DFT results

tetragonal silver indium disulfide was studied in HSEsol, where its net magnetic moment μ equals 0.00 μB/atom. W5K3O15 in P4/mbm, no. 127 was studied in DFT-r2SCAN, where its ρ equals 7.22 g/cc, its formation energy with respect to competing phases equals -8 meV/atom, its cohesive energy per atom equals 6.07 eV/atom and its density of states at the Fermi energy equals 0.25 per eV per atom. MnCuCs2S4 in Fddd, no. 70 was studied in DFT-PBE, where its net magnetic moment μ equals 0.00 μB/atom. Within DFT-r2SCAN, Ti2Fe3Mg3O12 in P1, no. 1 is found to have a cell volume per atom of 10.1 Å^3/atom. Hf2SrRaO6 in Pmma, no. 51 was studied in r²SCAN, of the electrons alone, where its optical refractive index equals 2.061 and its birefringence Δn equals 0.009. Ta2Hf3N4 in P6_3/mmc, no. 194 was studied in the learned potential PET-MAD, at its own relaxed structure and not DFT's, where its volume after relaxation with a machine-learning potential only equals 12.23 Å^3/atom, its formation energy after relaxation with a machine-learned potential only equals -1.555 eV/atom and its ML-potential energy above competing phases at the potential's own optimised structure equals 41 meV/atom. Within r²SCAN+rVV10, PdNiK4C4 in P-3m1, no. 164 is found to have a ρ of 2.72 g/cc, a formation energy with respect to competing phases of 54 meV/atom and a cohesive energy per atom of 4.36 eV/atom. Cd3AsI3 in P3m1, no. 156 was studied in r²SCAN+rVV10, where its formation energy from the elements equals -0.46 eV/atom.